When the gas-phase dissociation ScH(NHMe)2 → ScH(NHMe) + NHMe is calculated with CCSD(T)//ωB97X-D3(BJ) (remark: not checked against measurements), the dissociation energy at 0 K is 4.25 eV.

We ran PBE0-D3(BJ)//ωB97X-D3(BJ) on the gas-phase bond fission of InCl(NH2)2 yielding In(NH2)2 + Cl (remark: not checked against measurements) and found that its dissociation energy at 0 K is 3.98 eV.

When the gas-phase dissociation SbO2Cl → SbO2 + Cl is calculated with CCSD(T)//ωB97X-D3(BJ) (remark: not checked against measurements), the dissociation energy at 0 K is 2.68 eV.

When the gas-phase dissociation SnCl2(NEtMe) → SnCl(NEtMe) + Cl is calculated with r2SCAN-D4//ωB97X-D3(BJ) (remark: not checked against measurements), the dissociation energy at 0 K is 2.46 eV.